First-principles data

Within DFT-LDA, Y$_2$O$_2$BrI in P4mm (remark: without LO-TO splitting) is found to have a top zone-centre optical mode of 539 cm^-1.
Within DFT (PBEsol), RhCo in P4/mmm (remark: without LO-TO splitting) is found to have a top zone-centre optical mode of 240 cm^-1.
AlGeP in P3m1 was studied in PET-OMAD-S+D3(BJ) (machine-learned potential) (remark: without LO-TO splitting), where its top zone-centre optical mode equals 445 cm^-1.
Within SevenNet-0 (machine-learned potential), Mg$_2$Y in I4$_1$/amd (remark: without LO-TO splitting) is found to have a top zone-centre optical mode of 176 cm^-1.
Sc$_3$Rh$_2$ in P-3m1 was studied in DFT (PBEsol) (remark: without LO-TO splitting), where its top zone-centre optical mode equals 238 cm^-1.
Co$_2$PdNi$_2$ in I4/mmm was studied in EAM (force field) (remark: without LO-TO splitting), where its top zone-centre optical mode equals 294 cm^-1.
CsRbTlSb in Imm2 was studied in DFT (r2SCAN) (remark: without LO-TO splitting), where its top zone-centre optical mode equals 119 cm^-1.
Within DFT (PBEsol), tetragonal RbLi2F3 in I4/mmm (remark: without LO-TO splitting) is found to have a top zone-centre optical mode of 462 cm^-1.